DFT results

Bi4PO4I (C2/m, monoclinic), +0.75% (001) biaxial strain by revPBE+D3(BJ) -> theoretical smallest direct gap 0.340 eV